Ba2V2O5 [No. 123] was studied in HSE, where its calculated Eg equals 0.00 eV.